First-principles data

- LaRh2 [P63/mmc], (10-10) surface, 13.9 Å film: rev-vdW-DF2 (remark: doubtful: it includes the strain energy of another functional's geometry) surface energy 1.63 J/m²
- Ru5Pt(11-20) surface [P-6m2], 8.1 Å slab: r2SCAN+SOC (remark: doubtful: it includes the strain energy of another functional's geometry) surface energy 3.29 J/m²
- Pd6Ag2B(111) surface [Fm-3m], 9.3 Å slab: PET-OMat-S (machine-learned potential) surface energy 1.10 J/m²
- La3AuZn2(110) surface [P4/mmm], 10.5 Å slab: LDA (remark: doubtful: it includes the strain energy of another functional's geometry) surface energy 0.95 J/m²